First-principles data

substitutional W on the Ru site at the Σ7(321)[1̄11] symmetric tilt grain boundary in CsCl-type RuAl, number of solute atoms per unit GB area = 1.0 nm⁻² by RPBE (remark: not checked against measurements) → lowest segregation energy relative to the same kind of site in bulk RuAl (negative if bound) -0.57 eV